First-principles data

crystal  symmetry  case  measured  theory  remark  electron affinity [eV]
Magnéli phase Ti6O11(0 1 0) slab  -  O termination above TiO, from the bulk band edges  -  r²SCAN+U  -  3.65
monoclinic KYb(BH4)4(1 1 0) slab  #15  a half layer of K termination above 4 H, from the bulk band edges  -  r²SCAN  -  6.37
Rb2NbF6  P-3m1  (10-10) surface, ending in RbF over 2 F, from the bulk band edges  -  r²SCAN  -  1.51
tetragonal BiMnSnO6(1 0 0) slab  #102  O termination above 2 O, BiMnSn, 2 O, O, O and 2 O, from the bulk band edges  -  HSE  -  6.13
monoclinic AgHgPS4(1 0 -1) slab  #7  a half layer of S termination above 2 S, from the bulk band edges  -  HSE  -  3.84
monoclinic MgAu2F8(0 0 1) slab  #14  F termination above F and Au, from the bulk band edges  -  HSE  -  6.35
tetragonal CdIn2GeAs4(0 0 1) slab  #121  a half layer of In termination above 2 As, from the bulk band edges  -  r²SCAN+rVV10  -  4.49
tetragonal MgAl2SiN4(1 1 0) slab  #121  N termination above 2 Al, from the bulk band edges  -  r²SCAN  -  2.69
trigonal Mg2ZnSb2(01-11) slab  #156  Sb termination above Mg, from the bulk band edges  -  r²SCAN  -  4.44
LiBaSb  P63/mmc  (0001) surface, ending in half a plane of Ba over LiSb, from the bulk band edges  -  r²SCAN+rVV10  The ionisation energy lies outside the usual range, so it may be wrong  0.63
wurtzite cadmium(II) telluride(10-10) slab  #186  CdTe termination above CdTe, from the bulk band edges  CdTe (F-43m): electron affinity = 4.28 eV (p-type)  HSE  -  4.16
LiBa2GaS4  P21/m  (10-1) surface, ending in Li over Ba, from the bulk band edges  -  HSE  -  1.56
triclinic Na2H4Te2O7(0 1 0) slab  #2  H termination above H, O, HO and H, from the bulk band edges  -  HSE  -  0.80
monoclinic Ti3TaO8(0 0 1) slab  #3  2 O termination above Ti and Ta, from the bulk band edges  -  HSE  -  4.30
Cu2Ga2Te3Se  C2  (110) surface, ending in Cu over Te, from the bulk band edges  -  r²SCAN+rVV10  -  4.15
triclinic ordered SnSe1.5S0.5(-1 1 1) slab  #2  2 Se termination above 2 Sn, from the bulk band edges  -  r²SCAN+rVV10  -  5.56
tetragonal Zr2Pd2GaBi(1 1 0) slab  #122  Zr2Pd2GaBi termination above Zr2Pd2GaBi, from the bulk band edges  -  r²SCAN  -  3.62
monoclinic C14H8AgN5(1 1 0) slab  #15  Ag termination above N, H and N, from the bulk band edges  -  r²SCAN+rVV10  -  3.66
monoclinic barium diazide(0 0 1) slab  #11  N termination above N, N and Ba, from the bulk band edges  -  HSE  -  1.60
cubic BaLu2O4(1 0 0) slab  #227  a half layer of Ba termination above 2 O, from the bulk band edges  -  r²SCAN  -  0.93
orthorhombic Cs2Al2As2O7(1 1 0) slab  #44  a half layer of CsO2 termination above As, from the bulk band edges  -  HSE  -  1.66
columbite-type calcium metaniobate(1 0 0) slab  -  O termination above Nb, from the bulk band edges  -  r²SCAN  -  3.99
trigonal Mn2TiO6(10-11) slab  #162  O termination above O and Mn, from the bulk band edges  -  r²SCAN+U  -  5.65
HgCd3Se4  P-43m  (100) surface, ending in Hg (out of HgCd) over 2 Se, from the bulk band edges  -  HSE  -  4.89